Computed values

Formula	Symmetry	System	Theory	EA [eV]
hexagonal KZnSb	P-6m2	(11-20)-oriented surface, t<sub>film</sub> = 4.5 Å	r²SCAN	2.2
orthorhombic Cu<sub>2</sub>HgGeS<sub>2</sub>Se<sub>2</sub>	Fmm2	(1 1 0)-oriented surface, t<sub>film</sub> = 14.0 Å	HSE06	4.8
BaLa2SnO6	P21/c	(001) surface, 13.1 Å film	r²SCAN	0.8
rhombohedral RbBiF<sub>6</sub>	R-3	(11-20)-oriented surface, t<sub>film</sub> = 15.7 Å	HISS	6.1
tetragonal Ba<sub>4</sub>SbTe<sub>2</sub>Br	I4/mmm	(1 0 0)-oriented surface, t<sub>film</sub> = 13.8 Å	r²SCAN	2.4
rhombohedral PbAt<sub>2</sub>	R-3m	sheet, 3 ML	LAK	3.8
tetragonal FrNaH<sub>2</sub>	P4/nmm	(1 0 0)-oriented surface, t<sub>film</sub> = 18.0 Å	r2SCAN+SOC	0.8
orthorhombic CuPtBiS<sub>3</sub>	P2<sub>1</sub>2<sub>1</sub>2<sub>1</sub>	(0 0 1)-oriented surface, t<sub>film</sub> = 6.2 Å	PBEsol	4.7